HSE06 gives the (010) surface of RuRhTe4 in P21/c (12.8 Å film) (remark: doubtful: it includes the strain energy of another functional's geometry) a surface formation energy of 0.60 J/m2.

HSE06 gives the (110) surface of FeP4 in C2221 (8.9 Å film) (remark: doubtful: it includes the strain energy of another functional's geometry) a surface formation energy of 1.37 J/m2.

PBEsol gives the (100) surface of Sc2NiIn2Sn4 in Cmmm (8.5 Å film) a surface formation energy of 1.03 J/m2.

MACE-MPA-0 (machine-learned potential) gives a (0001)-oriented hexagonal InNi3 surface (film 10.4 angstroms in thickness) a surface formation energy of 1.53 J/m2.

r²SCAN+rVV10 gives the (110) surface of VWCr2 in Fm-3m (8.3 Å film) (remark: doubtful: it includes the strain energy of another functional's geometry) a surface formation energy of 3.69 J/m2.

r²SCAN+SOC predicts that the (110) surface of Sr2Au2Bi in Cmmm (13.5 Å film) has a surface formation energy of 0.85 J/m2.

vdW-DF3-opt1 predicts that a (010)-oriented Al3Zn surface in C2/m, No. 12 (film 5.6 angstroms in thickness) (remark: doubtful: it includes the strain energy of another functional's geometry) has a surface formation energy of 1.00 J/m2.

PBEsol predicts that a (11-20)-oriented AgRu surface in R-3m, No. 166 (film 6.8 angstroms in thickness) has a surface formation energy of 1.81 J/m2.

r²SCAN predicts that the (111) surface of Pd2Si in Fm-3m (13.1 Å film) has a surface formation energy of 1.01 J/m2.

MACE-MPA-0 (machine-learned potential) predicts that a (11-20)-oriented C2InNb4Ni surface in P-6m2, No. 187 (film 6.2 angstroms in thickness) has a surface formation energy of 1.94 J/m2.

MACE-MPA-0 (machine-learned potential) gives a (110)-oriented Hf5Rh4Zn surface in P4/mmm, No. 123 (film 9.3 angstroms in thickness) a surface formation energy of 1.42 J/m2.

HSE06 gives a (100)-oriented InMg2NaSe4 surface in I-42m, No. 121 (film 12.5 angstroms in thickness) a surface formation energy of 0.58 J/m2.

PBEsol gives a (11-20)-oriented Bi2HfP2Ti3 surface in P3m1, No. 156 (film 3.7 angstroms in thickness) a surface formation energy of 1.22 J/m2.

r²SCAN predicts that the (001) surface of Ca4IrPt in C2/c (10.5 Å film) has a surface formation energy of 0.85 J/m2.

PET-OMAD-S (machine-learned potential) gives a (11-20)-oriented Ca4ClIN2 surface in R-3m, No. 166 (film 3.7 angstroms in thickness) a surface formation energy of 0.57 J/m2.

HSE06 gives a (100)-oriented Al3Ga2P5 surface in C2, No. 5 (film 8.6 angstroms in thickness) a surface formation energy of 1.61 J/m2.

PBEsol gives a (010)-oriented Br2Li5N surface in Immm, No. 71 (film 12.0 angstroms in thickness) a surface formation energy of 0.38 J/m2.

r²SCAN gives a (010)-oriented CaCuLaTe3 surface in P21/m, No. 11 (film 6.4 angstroms in thickness) a surface formation energy of 0.68 J/m2.

r²SCAN+D3(BJ) predicts that a (100)-oriented CaCl2-type platinum dioxide surface (film 6.7 angstroms in thickness) has a surface formation energy of 2.22 J/m2.

PET-OMAD-S (machine-learned potential) gives the (11-20) surface of Ba3Sr in P-6m2 (4.3 Å film) a surface formation energy of 0.30 J/m2.

PBEsol gives a (110)-oriented AlIrTaTc surface in F-43m, No. 216 (film 13.1 angstroms in thickness) a surface formation energy of 2.90 J/m2.

r²SCAN predicts that a (10-11)-oriented B2CaPt6 surface in P6/mmm, No. 191 (film 14.4 angstroms in thickness) has a surface formation energy of 1.75 J/m2.

vdW-DF3-opt1 predicts that a (001)-oriented MnP-type RhSb surface (film 6.3 angstroms in thickness) (remark: doubtful: it includes the strain energy of another functional's geometry) has a surface formation energy of 1.16 J/m2.

HSE12 predicts that a (111)-oriented H6Mg2Ru surface in Fm-3m, No. 225 (film 15.2 angstroms in thickness) (remark: doubtful: it includes the strain energy of another functional's geometry) has a surface formation energy of 0.50 J/m2.

HSE06 gives the (100) surface of Au4Cu in I4/m (6.4 Å film) (remark: doubtful: it includes the strain energy of another functional's geometry) a surface formation energy of 1.16 J/m2. In the lab, Cu0.2Au0.8 (alloy) shows a mean surface energy of 1.14 J/m² (1123 K).

HSE06 predicts that a (001)-oriented CoPt surface in P4/nmm, No. 129 (film 14.4 angstroms in thickness) (remark: doubtful: it includes the strain energy of another functional's geometry) has a surface formation energy of 0.93 J/m2.

r²SCAN+rVV10 gives the (0001) surface of Ni3Ge2 in R-3m (12.2 Å film) a surface formation energy of 1.72 J/m2.

r²SCAN+rVV10+SOC gives a (100)-oriented Ca2SnTe3 surface in Immm, No. 71 (film 8.9 angstroms in thickness) (remark: doubtful: it includes the strain energy of another functional's geometry) a surface formation energy of 0.56 J/m2.

PBEsol gives the (110) surface of MgNi2H3 in Cmce (6.0 Å film) a surface formation energy of 1.24 J/m2.

WC gives a (10-10)-oriented CuRh2Sc4Zn surface in R-3m, No. 166 (film 6.6 angstroms in thickness) (remark: doubtful: it includes the strain energy of another functional's geometry) a surface formation energy of 1.63 J/m2.

PET-OMat-S (machine-learned potential) predicts that the (010) surface of TiPd in P21/m (11.3 Å film) (remark: doubtful) has a surface formation energy of 1.59 J/m2.

N12 predicts that a (100)-oriented Br2Cl4Cs2Sn surface in I4/mmm, No. 139 (film 3.8 angstroms in thickness) (remark: doubtful: it includes the strain energy of another functional's geometry) has a surface formation energy of 0.05 J/m2.